First-principles data

formula	symmetry	case	functional	remark	result
gas-phase dissociative ionization e⁻ + Si(CH2Ph)F3 → Si(CH2Ph)F2 + F⁺ + 2 e⁻	-	-	PBE0-D3(BJ)//ωB97X-D3(BJ)	not checked against measurements	thermochemical threshold energy at 0 K 24.16 eV
clean W(110)	-	in-plane cell area 1.13 nm²	r²SCAN+rVV10	-	work function 4.99 eV
H₂O₂ on clean monoclinic HfO₂(1̄11)	-	associative (non-dissociative) adsorption at 0.76 nm⁻²	r²SCAN+rVV10	at best metastable, as a reacted form is lower in r2SCAN+rVV10	deformation energy of the surface 0.41 eV; deformation energy of the adsorbate 0.39 eV; interaction energy of the deformed adsorbate and surface -2.39 eV; nonlocal dispersion term of the adsorption energy -0.22 eV; zero-point energy change on adsorption 0.01 eV; highest harmonic wavenumber of the adsorbate 3345 cm-1
adsorbed NO on Al/Ir-terminated IrAl(110)	-	-	rev-vdW-DF2	-	shortest bond from adsorbate N to surface Ir 1.78 Å; N-O bond length within the adsorbate 1.16 Å
TiAlN2	I41/amd	interstitial Zn, an ordered alloy	PBEsol on r²SCAN geometries	not checked against measurements	solution energy (against bulk Zn) 9.30 eV
zinc(II) oxide	-	pair made of a Cu-on-Zn substitution and a Zn monovacancy (CuZn–VZn), charge -2, spin 1/2, about Cs symmetry, nucleus: O with 1 Cu at 1.82 Å and 2 Zn at 1.88 Å, 1.82 Å from the atom with the most spin	hybrid DFT (HSE06)	-	principal ¹⁷O hyperfine value (smallest in size) -3.81 MHz; principal ¹⁷O hyperfine value (middle in size) -4.54 MHz; principal ¹⁷O hyperfine value (largest in size) -62.1 MHz; core-polarization part of the isotropic ¹⁷O hyperfine coupling 15.8 MHz
gaseous GeH2FCl	-	name: chlorofluorogermane	ωB97X-D3(BJ)	-	Ge-H distance (center to ligand) 1.524 Å; Ge-F distance 1.733 Å; Ge-Cl distance 2.129 Å; Cl-Ge-F angle 106 degrees; Cl-Ge-H angle 109 degrees; F-Ge-H angle 107 degrees
titanium trialuminide	I4/mmm	vacancy-assisted Cu migration, occupying the Al lattice site, associated with a missing Al atom	optB86b-vdW on r²SCAN geometries	not checked against measurements; activation energies built on it missed their lab check	migration barrier (within the (001) plane) 1.29 eV; upper bound on the migration barrier (in all three dimensions) 1.72 eV; top of the highest hop in which the guest moves (above the lowest guest-vacancy pair) 1.29 eV
bare Pt(111)	-	one impact of a neutral 6.8 eV Xe atom, incident at 45° from the normal, on a line that passes 0.44 Å from Pt at the top and 1.89 Å from Pt at the top, slab at 0 K, depths below the host's highest atom, negative above it	r²SCAN molecular dynamics	one trajectory, not a mean	kinetic energy of the slab (at 348.7 fs) 1.54 eV
Zn at the symmetric Σ9 (221)[11̄0] tilt GB in Mo (bcc)	-	substitutional at Mo site, 3.36 solute atoms/nm²	DFT (r2SCAN)	-	shortest Zn-Mo distance 2.44 Å; Bader charge of the Zn solute -0.44 e; expansion normal to the boundary, relative to the clean one -0.10 Å
gas-phase dissociative electron attachment e⁻ + SiH2(OSiMe3) → SiH(OSiMe3)⁻ + H	-	-	B2GP-PLYP-D3(BJ)//ωB97X-D3(BJ)	not checked against measurements	thermochemical threshold energy at 0 K 1.95 eV
gas-phase dissociative ionization e⁻ + Ge(OH)(OtBu) → Ge(OtBu)⁺ + OH + 2 e⁻	-	-	ωB97M-V//ωB97X-D3(BJ)	not checked against measurements	thermochemical threshold energy at 0 K 10.61 eV
indium(III) phosphide	-	Co-on-In substitution (CoIn), defect density 1e20 cm-3, -1 charge state, 3 unpaired spins, electron-phonon scattering not included	r²SCAN + T-matrix and Boltzmann transport	this method missed its lab check on dopants that give free carriers; the defect's scattering is probably a little low; leaves out scattering by the defect's spin or reorientation	reduction of the lattice thermal conductivity at 300 K 44 %; added thermal resistivity at 300 K 12 m K/kW
CO/Si(100)-p(2×2), clean surface with buckled dimers	-	associative (non-dissociative) adsorption at 0.85 nm⁻²	RPBE-D3//r²SCAN+rVV10	the same calculation in r2SCAN+rVV10 missed its lab check	adsorption energy (negative if bound) -0.86 eV
amorphous InGaZnO4 (cooled at 3 K/ps)	-	O atom (bonded to 1 In, 1 Ga and 2 Zn; 2.74 Å from the defect) at an O vacancy holding one H (charge +1; as H on metal; the missing O was bonded to 2 Ga and 1 Zn; nearest metals Ga at 1.8 Å, Ga at 2.0 Å, Zn at 2.7 Å, Zn at 2.9 Å and Zn at 3.2 Å)	LAK on r²SCAN geometries	such values missed their lab check; a learned potential made the glass; the sign means little, as η is near 1	quadrupole coupling C_Q of ¹⁷O 2.46 MHz
an isolated pair of neutral Se and Rh atoms	-	lowest electronic state found, spin-unrestricted	scalar-relativistic Hartree-Fock	unlike r2SCAN's	net number of unpaired spins (1 Å apart) 1; net number of unpaired spins (1.5 Å apart) 3; net number of unpaired spins (1.6 Å apart) 3